First-principles data

r2SCAN+rVV10 shifted to the HSE06 gap run on TlMgSbS3 (space group P21/m) finished: zero-frequency electronic refractive index = 2.77, optical dielectric constant = 7.65, RI at 589 nm = 3.16, birefringence Δn at long wavelengths = 0.430, birefringence at a wavelength of 589 nm = 0.641, direct absorption onset at α = 1 μm⁻¹ = 2.37 eV
r2SCAN+rVV10 shifted to the HSE06 gap run on triclinic C16H11F3O (space group No. 2) finished: zero-frequency electronic refractive index = 1.83, optical dielectric constant = 3.34, RI at 589 nm = 1.92, birefringence Δn at long wavelengths = 0.529, birefringence at a wavelength of 589 nm = 0.678, Abbe no. = 10
r2SCAN shifted to the HSE06 gap run on orthorhombic silica (space group No. 33) finished: zero-frequency electronic refractive index = 1.46, optical dielectric constant = 2.13, RI at 589 nm = 1.47, birefringence Δn at long wavelengths = 0.004, birefringence at a wavelength of 589 nm = 0.004, Abbe no. = 91; vs experiment: SiO2 (amorphous): electronic permittivity 2.098 (extrapolated from visible refractive index, refractive index dispersion); SiO2 (phase not stated): size of the birefringence 0.009; SiO2 (quartz, P3121): refractive index 1.553 (at 589.3 nm, 293 K)
r2SCAN shifted to the HSE06 gap run on Mg15ZnO16 (space group P4/mmm) finished: zero-frequency electronic refractive index = 1.70, optical dielectric constant = 2.89, RI at 589 nm = 1.72, birefringence Δn at long wavelengths = 0.000, birefringence at a wavelength of 589 nm = 0.000, Abbe no. = 66
r2SCAN+rVV10 shifted to the HSE06 gap run on LiGaI4 (space group P21/c) finished: zero-frequency electronic refractive index = 2.07, optical dielectric constant = 4.28, RI at 589 nm = 2.15, birefringence Δn at long wavelengths = 0.054, birefringence at a wavelength of 589 nm = 0.063, Abbe no. = 17
r2SCAN shifted to the HSE06 gap run on monoclinic F10MgZr2 (space group No. 15) finished: zero-frequency electronic refractive index = 1.50, optical dielectric constant = 2.26, RI at 589 nm = 1.51, birefringence Δn at long wavelengths = 0.025, birefringence at a wavelength of 589 nm = 0.026, Abbe no. = 79
r2SCAN shifted to the HSE06 gap run on Cu2MgV2O8 (space group P21/c) finished: zero-frequency electronic refractive index = 2.08, optical dielectric constant = 4.32, RI at 589 nm = 2.15, birefringence Δn at long wavelengths = 0.072, birefringence at a wavelength of 589 nm = 0.082, Abbe no. = 19
r2SCAN shifted to the HSE06 gap run on Na2YIO6 (space group P21/c) finished: zero-frequency electronic refractive index = 1.79, optical dielectric constant = 3.19, RI at 589 nm = 1.81, birefringence Δn at long wavelengths = 0.002, birefringence at a wavelength of 589 nm = 0.002, Abbe no. = 45
r2SCAN+rVV10 shifted to the HSE06 gap run on Rb2CaCd2S4 (space group C2/m) finished: zero-frequency electronic refractive index = 2.09, optical dielectric constant = 4.38, RI at 589 nm = 2.19, birefringence Δn at long wavelengths = 0.063, birefringence at a wavelength of 589 nm = 0.073, Abbe no. = 15
r2SCAN+rVV10 shifted to the HSE06 gap run on KGaI4 (space group P21/c) finished: zero-frequency electronic refractive index = 1.96, optical dielectric constant = 3.82, RI at 589 nm = 2.03, birefringence Δn at long wavelengths = 0.021, birefringence at a wavelength of 589 nm = 0.026, Abbe no. = 18
r2SCAN shifted to the HSE06 gap run on hexagonal Al2Cs3F9 (space group No. 194) finished: zero-frequency electronic refractive index = 1.46, optical dielectric constant = 2.12, RI at 589 nm = 1.46, birefringence Δn at long wavelengths = 0.005, birefringence at a wavelength of 589 nm = 0.005, Abbe no. = 100
r2SCAN+rVV10 shifted to the HSE06 gap run on hexagonal chromium diselenide (space group No. 194) finished: zero-frequency electronic refractive index = 4.70, optical dielectric constant = 22.1, RI at 589 nm = 3.97, birefringence Δn at long wavelengths = 2.127, birefringence at a wavelength of 589 nm = 0.613, direct absorption onset at α = 1 μm⁻¹ = 0.71 eV
r2SCAN shifted to the HSE06 gap + SOC run on orthorhombic Cl4LiNaPb (space group No. 74) finished: zero-frequency electronic refractive index = 1.84, optical dielectric constant = 3.39, RI at 589 nm = 1.90, birefringence Δn at long wavelengths = 0.024, birefringence at a wavelength of 589 nm = 0.030, Abbe no. = 21
r2SCAN+rVV10 shifted to the HSE06 gap run on orthorhombic BaS3Te (space group No. 62) finished: zero-frequency electronic refractive index = 2.53, optical dielectric constant = 6.39, RI at 589 nm = 2.75, birefringence Δn at long wavelengths = 0.188, birefringence at a wavelength of 589 nm = 0.252, Abbe no. = 7.8
r2SCAN+U shifted to the HSE06 gap run on FeTiWO6 (space group P42nm) finished: zero-frequency electronic refractive index = 2.53, optical dielectric constant = 6.40, RI at 589 nm = 2.79, birefringence Δn at long wavelengths = 0.089, birefringence at a wavelength of 589 nm = 0.124, direct absorption onset at α = 1 μm⁻¹ = 1.85 eV
r2SCAN shifted to the HSE06 gap run on monoclinic Ba3O13V4 (space group No. 15) finished: zero-frequency electronic refractive index = 1.91, optical dielectric constant = 3.63, RI at 589 nm = 1.95, birefringence Δn at long wavelengths = 0.057, birefringence at a wavelength of 589 nm = 0.062, Abbe no. = 27